Computed values

[GGA-PBE] NaC(110) slab [I4₁/acd], film thickness 4.8 Å: average nearest-neighbor distance = 1.883 Å, z_max − z_min of the slab's atomic positions = 3.264 Å, min. internuclear distance = 1.262 Å
[GGA-PBE] Ga3Al2P2As3 [R3m], (11-20) surface, 8.0 Å film: average nearest-neighbor distance = 2.409 Å, z_max − z_min of the slab's atomic positions = 6.696 Å, min. internuclear distance = 2.331 Å
[GGA-PBE] PtCu2Al2, (001) film, about 13 Å thick ({110} on the underlying tetragonal axes), with Ni for the outermost Cu: average nearest-neighbor distance = 2.475 Å, height difference Δz between the highest and lowest atoms = 11.65 Å, minimum distance d_min from a substitution site to any atom in the rest of the slab = 2.337 Å
[r²SCAN] Ca₃S₂Se(11-20) slab [P-6m2], film thickness 4.0 Å: average nearest-neighbor distance = 2.678 Å, z_max − z_min of the slab's atomic positions = 2.583 Å, min. internuclear distance = 2.638 Å
[GGA-PBE] KZn₂Ga₂(100) slab [P4/nmm], film thickness 8.9 Å: average nearest-neighbor distance = 2.783 Å, z_max − z_min of the slab's atomic positions = 7.173 Å, min. internuclear distance = 2.613 Å
[GGA-PBEsol] Mg3P2 [P-3m1], (11-20) surface, 8.3 Å film: average nearest-neighbor distance = 2.545 Å, z_max − z_min of the slab's atomic positions = 6.384 Å, min. internuclear distance = 2.503 Å
[GGA-PBE] ordered Ga₀.₈Al₀.₂Sb(11-20) slab [R3m], film thickness 8.8 Å: average nearest-neighbor distance = 2.682 Å, z_max − z_min of the slab's atomic positions = 7.232 Å, min. internuclear distance = 2.669 Å
[GGA-PBEsol] CoAl₅, film with its surfaces parallel to the (001) planes, thickness ≈ 13 Å, indexed as {111} in the underlying cubic cell, In substituted for the outermost Al: average nearest-neighbor distance = 2.535 Å, height difference Δz between the highest and lowest atoms = 12.89 Å, minimum distance d_min from a substitution site to any atom in the rest of the slab = 3.070 Å
[GGA-PBEsol] Zr₄CAs₄(100) slab [I4/mmm], film thickness 4.6 Å: average nearest-neighbor distance = 2.412 Å, z_max − z_min of the slab's atomic positions = 2.935 Å, min. internuclear distance = 1.986 Å
[GGA-PBEsol] Ru₂RhCo₂(11-20) slab [R3m], film thickness 6.5 Å: average nearest-neighbor distance = 2.447 Å, z_max − z_min of the slab's atomic positions = 5.149 Å, min. internuclear distance = 2.373 Å
[r²SCAN] BaAgBi(11-20) slab [P6₃/mmc], film thickness 9.8 Å: average nearest-neighbor distance = 3.019 Å, z_max − z_min of the slab's atomic positions = 7.706 Å, min. internuclear distance = 2.766 Å
[GGA-PBEsol] MgO, (001) film, about 8 Å thick, with Zn for the outermost Mg: average nearest-neighbor distance = 2.105 Å, height difference Δz between the highest and lowest atoms = 6.412 Å, minimum distance d_min from a substitution site to any atom in the rest of the slab = 2.105 Å
[r²SCAN] YIn₂GaN₄(010) slab [Cm], film thickness 8.9 Å: average nearest-neighbor distance = 2.027 Å, z_max − z_min of the slab's atomic positions = 7.529 Å, min. internuclear distance = 1.844 Å
[GGA-PBE] Ti₃Se₄(0001) slab [P6₃/m], film thickness 3.6 Å: average nearest-neighbor distance = 2.465 Å, z_max − z_min of the slab's atomic positions = 4.494 Å, min. internuclear distance = 2.457 Å
[GGA-PBEsol] ordered Sc₀.₅In₀.₅N(10-10) slab [R-3m], film thickness 5.6 Å: average nearest-neighbor distance = 2.083 Å, z_max − z_min of the slab's atomic positions = 4.398 Å, min. internuclear distance = 1.991 Å
[GGA-PBEsol] L10-ordered MnGa(110) slab, film thickness 3.8 Å: average nearest-neighbor distance = 2.611 Å, z_max − z_min of the slab's atomic positions = 2.099 Å, min. internuclear distance = 2.611 Å
[GGA-PBE] ordered Hf₀.₅Ti₀.₅Si₂(010) slab [Amm2], film thickness 3.6 Å: average nearest-neighbor distance = 2.436 Å, z_max − z_min of the slab's atomic positions = 4.705 Å, min. internuclear distance = 2.345 Å
[PBE+D3(BJ)] stage-2 lithiated graphite (LiC₁₂), two-dimensional crystal, 1 ML: average nearest-neighbor distance = 1.500 Å, height difference Δz between the highest and lowest atoms = 3.708 Å, cell length a = 4.289 Å
[r²SCAN] InSb(110) slab, film thickness 11.5 Å: average nearest-neighbor distance = 2.826 Å, z_max − z_min of the slab's atomic positions = 9.825 Å, min. internuclear distance = 2.807 Å
[GGA-PBEsol] LaC₂, film with its surfaces parallel to the (001) planes, thickness of about 13 Å, with substitution of the outermost C by Si: average nearest-neighbor distance = 1.877 Å, height difference Δz between the highest and lowest atoms = 12.44 Å, minimum distance d_min from a substitution site to any atom in the rest of the slab = 1.784 Å
[GGA-PBE] CSi₂(010) slab [C2/m], film thickness 8.1 Å: average nearest-neighbor distance = 1.759 Å, z_max − z_min of the slab's atomic positions = 6.544 Å, min. internuclear distance = 1.406 Å
[PBE+D3(BJ)] Hf₂VS₆ [C2/m], two-dimensional crystal, layer count 2: average nearest-neighbor distance = 2.453 Å, height difference Δz between the highest and lowest atoms = 8.735 Å, mean interlayer distance = 5.696 Å
[LDA] ScInO3 [R-3], (0001) surface, 9.5 Å film: average nearest-neighbor distance = 2.038 Å, z_max − z_min of the slab's atomic positions = 7.188 Å, min. internuclear distance = 1.969 Å
[r2SCAN+D3(BJ)] ordered SnS₀.₅SeTe₀.₅ [Pm], two-dimensional crystal, 1 ML: average nearest-neighbor distance = 2.681 Å, height difference Δz between the highest and lowest atoms = 3.409 Å, cell length a = 3.869 Å, unit cell dimension b = 6.635 Å
[GGA-PBE] InGaAlN₃(11-20) slab [P3m1], film thickness 6.6 Å: average nearest-neighbor distance = 1.909 Å, z_max − z_min of the slab's atomic positions = 5.514 Å, min. internuclear distance = 1.802 Å
[rev-vdW-DF2] AlBCO [P3m1], two-dimensional crystal, layer count 2: average nearest-neighbor distance = 1.712 Å, height difference Δz between the highest and lowest atoms = 8.438 Å, mean interlayer distance = 5.635 Å
[r²SCAN] RuPtGeSi [P21], (001) surface, 9.9 Å film: average nearest-neighbor distance = 2.372 Å, z_max − z_min of the slab's atomic positions = 9.382 Å, min. internuclear distance = 2.292 Å
[GGA-PBE] RhSi, film with its surfaces parallel to the (010) planes, thickness of about 9 Å, with substitution of the outermost Rh by Ir: average nearest-neighbor distance = 2.384 Å, height difference Δz between the highest and lowest atoms = 7.628 Å, minimum distance d_min from a substitution site to any atom in the rest of the slab = 2.341 Å
[GGA-PBE] SiO₂, film with its surfaces parallel to the (001) planes, thickness of about 8 Å, with substitution of the outermost Si by Sn: average nearest-neighbor distance = 1.808 Å, height difference Δz between the highest and lowest atoms = 7.304 Å, minimum distance d_min from a substitution site to any atom in the rest of the slab = 1.929 Å
[GGA-PBEsol] In₂GaSb₃(11-20) slab [P3m1], film thickness 9.0 Å: average nearest-neighbor distance = 2.729 Å, z_max − z_min of the slab's atomic positions = 7.625 Å, min. internuclear distance = 2.637 Å
[GGA-PBE] HfRh₃(111) slab [Pm-3m], film thickness 9.1 Å: average nearest-neighbor distance = 2.703 Å, z_max − z_min of the slab's atomic positions = 6.726 Å, min. internuclear distance = 2.697 Å
[LDA] NbMnGe(10-10) slab [P-62m], film thickness 11.0 Å: average nearest-neighbor distance = 2.449 Å, z_max − z_min of the slab's atomic positions = 9.857 Å, min. internuclear distance = 2.335 Å